DFT results

* SiCl(PH3)⁺ + Cl + 2e⁻ channel in electron ionization of gaseous SiCl2(PH3): ωB97M-V//ωB97X-D3(BJ) (remark: not checked against measurements) thermochemical threshold at 0 K 10.70 eV
* polar dissociation of an isolated ScCl2(NCO) molecule to ScCl(NCO)⁺ and Cl⁻ by electron impact: r2SCAN-D4//ωB97X-D3(BJ) (remark: not checked against measurements) thermochemical threshold at 0 K 8.46 eV
* OAc⁺ (isomerized) + Rh + 2e⁻ channel in electron-impact ionization of gas-phase Rh(OAc): CCSD(T)//ωB97X-D3(BJ) (remark: not checked against measurements; a ground state's spin is unsure; an atom's spin-orbit lowering may be too small) thermochemical threshold at 0 K 11.31 eV
* gas-phase dissociative electron attachment e⁻ + Hf(OiPr)4 → Hf(OiPr)3 + OiPr⁻: PBE0-D3(BJ)//ωB97X-D3(BJ) (remark: not checked against measurements) thermochemical threshold at 0 K 3.38 eV
* electron-impact ion-pair formation from gas-phase Rh(O2CH)2 yielding Rh(O2CH)⁺ and O2CH⁻: B2GP-PLYP-D3(BJ)//ωB97X-D3(BJ) (remark: not checked against measurements) thermochemical threshold at 0 K 8.84 eV
* gas-phase electron-impact dissociative ionization e + (COF)2 → FCO⁺ + FCO + 2e, parent molecule: oxalyl fluoride: ωB97M-V//ωB97X-D3(BJ) thermochemical threshold at 0 K 13.01 eV
* gas-phase dissociative electron attachment e⁻ + SnH2(OMe2) → SnH(OMe2)⁻ (as loosely held pieces) + H: CCSD(T)//ωB97X-D3(BJ) (remark: not checked against measurements) thermochemical threshold at 0 K 1.88 eV
* gas-phase ionizing electron–SeO2F2 collision yielding F + SeO2F⁺ + 2e with the ion in a rearranged structure: r2SCAN-D4//ωB97X-D3(BJ) (remark: not checked against measurements) thermochemical threshold at 0 K 14.18 eV
* gas-phase dipolar dissociation e⁻ + IrO → Ir⁺ + O⁻ + e⁻: B2GP-PLYP-D3(BJ)//ωB97X-D3(BJ) (remark: not checked against measurements; a ground state's spin is unsure) thermochemical threshold at 0 K 12.23 eV
* gas-phase dissociative ionization e⁻ + BCl(NEt2) → B(NEt2)⁺ + Cl + 2 e⁻: r2SCAN-D4//ωB97X-D3(BJ) (remark: not checked against measurements) thermochemical threshold at 0 K 11.67 eV
* SbF⁺ + Cl + 2e⁻ channel in electron ionization of gaseous SbFCl: B2GP-PLYP-D3(BJ)//ωB97X-D3(BJ) (remark: not checked against measurements) thermochemical threshold at 0 K 11.85 eV
* O2CH⁻ formation from GeCl3(O2CH) by gas-phase DEA with loss of neutral GeCl3: r2SCAN-D4//ωB97X-D3(BJ) (remark: not checked against measurements) thermochemical threshold at 0 K 0.20 eV
* gas-phase ion-pair formation e⁻ + SnH2(NMe2) → SnH(NMe2)⁺ + H⁻ + e⁻: r2SCAN-D4//ωB97X-D3(BJ) (remark: not checked against measurements) thermochemical threshold at 0 K 8.52 eV
* dissociative electron attachment to gas-phase OsF3 yielding OsF2⁻ + F: B2GP-PLYP-D3(BJ)//ωB97X-D3(BJ) (remark: not checked against measurements) thermochemical threshold at 0 K 1.30 eV
* dissociative electron ionisation of an isolated MoHF3 molecule giving neutral MoF3, H⁺ and 2 outgoing electrons: PBE0-D3(BJ)//ωB97X-D3(BJ) (remark: not checked against measurements) thermochemical threshold at 0 K 16.00 eV
* NH2⁻ formation from InF(NH2) by gas-phase DEA with loss of neutral InF: PBE0-D3(BJ)//ωB97X-D3(BJ) (remark: not checked against measurements) thermochemical threshold at 0 K 0.29 eV
* gas-phase reaction e + W(N2) → W⁺ + N2 + 2e: PBE0-D3(BJ)//ωB97X-D3(BJ) (remark: not checked against measurements; a ground state's spin is unsure) thermochemical threshold at 0 K 8.34 eV
* gas-phase DEA reaction e⁻ + WI → W⁻ + I: PBE0-D3(BJ)//ωB97X-D3(BJ) (remark: not checked against measurements; includes a large, rough spin-orbit shift) thermochemical threshold at 0 K 2.14 eV
* dissociative electron attachment to gas-phase RuBr2 yielding RuBr⁻ + Br: PBE0-D3(BJ)//ωB97X-D3(BJ) (remark: not checked against measurements) thermochemical threshold at 0 K 2.03 eV
* gas-phase dissociative ionization e⁻ + GaMe2(CH2SiMe3) → GaMe2⁺ + CH2SiMe3 + 2 e⁻: r2SCAN-D4//ωB97X-D3(BJ) (remark: not checked against measurements) thermochemical threshold at 0 K 9.07 eV
* gas-phase dissociative ionization e⁻ + Zr(NMe2)4 → Zr(NMe2)3 + NMe2⁺ + 2 e⁻: r2SCAN-D4//ωB97X-D3(BJ) (remark: not checked against measurements; a ground state's spin is unsure; the ion is taken intact, though it has a lower isomer) thermochemical threshold at 0 K 12.12 eV
* dissociative electron capture by gaseous InI2 to give InI + I⁻: CCSD(T)//ωB97X-D3(BJ) (remark: not checked against measurements) thermochemical threshold at 0 K -2.04 eV
* electron-induced fragmentation of gas-phase AsCl into Cl⁺, a neutral arsenic atom and 2 outgoing electrons: ωB97M-V//ωB97X-D3(BJ) (remark: not checked against measurements) thermochemical threshold at 0 K 16.16 eV
* gas-phase dissociative ionization e⁻ + Cu(acac)(PH3) → Cu(PH3) + acac⁺ (rearranged) + 2 e⁻, acac: acetylacetonato: B2GP-PLYP-D3(BJ)//ωB97X-D3(BJ) (remark: not checked against measurements) thermochemical threshold at 0 K 12.85 eV
* gas-phase dissociative electron attachment e⁻ + 1-C4H8 → C2H5⁻ + C2H3, parent molecule: 1-butene: B2GP-PLYP-D3(BJ)//ωB97X-D3(BJ) (remark: not checked against measurements) thermochemical threshold at 0 K 4.51 eV
* the gas-phase dissociative electron attachment e⁻ + OsOF2 → OsOF + F⁻: ωB97M-V//ωB97X-D3(BJ) (remark: not checked against measurements) thermochemical threshold at 0 K 1.37 eV
* gas-phase DEA reaction e⁻ + GaO → Ga⁻ + O: B2GP-PLYP-D3(BJ)//ωB97X-D3(BJ) (remark: not checked against measurements; an atom's spin-orbit lowering may be too small) thermochemical threshold at 0 K 3.82 eV
* dissociative electron attachment to gas-phase SF2Br yielding SFBr⁻ + F: r2SCAN-D4//ωB97X-D3(BJ) (remark: not checked against measurements) thermochemical threshold at 0 K 0.37 eV
* electron-impact ion-pair formation from gas-phase BH2(OH) yielding BH2⁺ and OH⁻: r2SCAN-D4//ωB97X-D3(BJ) (remark: not checked against measurements) thermochemical threshold at 0 K 13.19 eV
* polar dissociation of an isolated CH2FI molecule to CH2I⁺ and F⁻ by electron impact: ωB97M-V//ωB97X-D3(BJ) (remark: not checked against measurements) thermochemical threshold at 0 K 9.65 eV
* gas-phase ion-pair formation e⁻ + Hf(NMe2)2(OEt) → Hf(NMe2)2⁺ + OEt⁻ + e⁻: B2GP-PLYP-D3(BJ)//ωB97X-D3(BJ) (remark: not checked against measurements) thermochemical threshold at 0 K 9.11 eV
* ion-pair process e⁻ + TaF5(PH3) → [TaF5]⁻ + [PH3]⁺ + e⁻ (gas phase): r2SCAN-D4//ωB97X-D3(BJ) (remark: not checked against measurements) thermochemical threshold at 0 K 9.20 eV